First-principles data

Task: estimate the HSE result for V_Sn⁰ (site 1 of 3) in Sn3Ge5SeTe7 (P1, no. 1) (32 atoms/cell).
Answer: calculated largest E_g near the Fermi energy 0.365 eV and calculated energy gap between occupied and unoccupied states 0.000 eV

Q: What does GGA-PBEsol give for Mo_Ta in tantalum(V) oxide (Cmmm, no. 65) (doped with 8.33% molybdenum)?
A: The net spin magnetic moment per cell is 1 μB and the largest atomic spin magnetic moment is 0.522 μB.

Task: estimate the GGA-PBEsol result for an IrBi2(110) slab (C2/m, no. 12) (thickness t = 7.8 Å).
Answer: WF 4.41 eV

Task: estimate the vdW-DF-cx result for Cl_O in Rb2BaO2 (C2/m, no. 12) (site fraction 1/14) (remark: doubtful: it includes the strain energy of another functional's geometry).
Answer: substitution energy -0.07 eV

Task: estimate the r²SCAN result for a MgGaAs(100) slab (C2, no. 5) (thickness t = 11.1 Å).
Answer: surface energy 0.55 J m-2

Q: What does GGA-PBEsol give for WMoRhCo5 (Amm2, no. 38)?
A: The magnetization M is 0.20 μ_B/atom.

Task: estimate the HSE result for La6Sc3CoPt5 (Pm) (middle pair) (remark: doubtful: it includes the strain energy of another functional's geometry).
Answer: E(pair) − E(isolated defects) -0.119 eV

Task: estimate the MACE-MPA-0 (machine-learned potential) result for AgZn2Ga (R3m).
Answer: arithmetic mean of the Voigt and Reuss shear moduli 12.79 GPa, modulus of elasticity (Hill average) 35.92 GPa, elastic stiffness constant C11 74.98 GPa, elastic stiffness constant C12 52.80 GPa, elastic stiffness constant C13 52.57 GPa and elastic stiffness constant C33 101.2 GPa

Task: estimate the vdW-DF-C09 result for NbMoCoAl9 (P312, no. 149).
Answer: electronic DOS in a window of about ±0.4 eV centered on the Fermi energy 0.660 states/eV per atom

Q: What does HSE give for Ge_Al (next to 12 Sc) in Sc5Al3 (C2/m, no. 12) (site fraction 1/12)?
A: The substitution energy is -0.62 eV.

Q: What does HSE give for a LaFeCN(100) slab (P4/nmm, no. 129) (thickness t = 5.4 Å)?
A: The electronic DOS in a window of about ±0.2 eV centered on the Fermi energy is 0.153 states/eV per atom, the spin polarisation of the electronic states near the Fermi level is 61.59 % and the largest atomic spin magnetic moment is 2.847 μB.

Q: What does HSE give for Rb2NiBr5 (I4mm, no. 107) (remark: doubtful)?
A: The calculated largest E_g near the Fermi energy is 1.082 eV.

Task: estimate the GGA-PBEsol result for BaPdAs (P-6m2, no. 187).
Answer: atomic volume 25.3 Å^3/atom

Q: What does r²SCAN+rVV10 give for a TiNb2Cu(110) slab (P4mm, no. 99) (thickness t = 9.2 Å)?
A: The WF is 4.51 eV.

Task: estimate the GGA-PBEsol result for V_Ir⁰ (next to 8 Al, 2 Co and 4 Ir) in IrRhCoAl3 (Pmm2, no. 25) (48 atoms/cell) (remark: doubtful).
Answer: net spin magnetic moment per cell 0.000 μB

Task: estimate the GGA-PBEsol result for TlInCdGeSe4 (I222).
Answer: atomic volume 25.9 Å^3/atom